We ran r²SCAN on an O atom (bonded to 1 In, 2 Ga and 1 Zn; 3.95 Å from the defect) at interstitial H (charge -1; as a hydroxyl; nearest metals Ga at 2.6 Å, Zn at 2.6 Å, Zn at 2.8 Å, In at 2.9 Å and In at 3.1 Å) in non-crystalline InGaZnO₄ (remark: such values missed their lab check; a learned potential made the glass; metals trap two of the electrons, and in HSE06 such forms are almost never as stable as charge +1) and found that its ¹⁷O QCC (C_Q) is -2.33 MHz and its electric-field-gradient (EFG) asymmetry η is 0.83.